DFT results

trigonal ScZn2LiS4 in P-3m1, temperature: 1200
functional: PET-MAD
difference between the largest and the smallest expansion along the cell's axes, from 300 K to 1200 K, in dynamics under a universal potential: 3.3 10⁻⁶/K